First-principles data

[PBEsol on HSE06 geometries] zinc-blende GaAs [F-43m], Se on As's site next to a vacancy of Ga, charge -1, spin 1/2, about Cs symmetry (remark: probably depends on the cell's size): total arsenic spin population = 0.81 electrons, total gallium spin population = 0.18 electrons, total selenium spin population = 0.01 electrons